Computed values

intermetallic Mn₂CoNi(110) slab in P4/mmm, tetragonal, 4.0 Å film; MEAM (force field); specific surface energy: 1.29 J m-2
CuInSe2 in R3m, (11-20) surface, 4.1 Å film; PBEsol; specific surface energy: 0.29 J m-2